| crystal | space group | functional | formation enthalpy [eV per atom] | experiment |
|---|---|---|---|---|
| L12 TaRh3 | Pm-3m | BEEF-vdW, with its ensemble's spread | -0.59 | - |
| K2SO4 | Pnma | vdW-DF2 | -1.95 | formation enthalpy -1437.8 kJ/mol (arcanite, 298 K) |
| tetragonal Pb2CsBr5 | I4/mcm, no. 140 | PBE0 | -1.28 | - |
| Tl4Ta2S11 | P-1 | optB86b-vdW | -0.61 | - |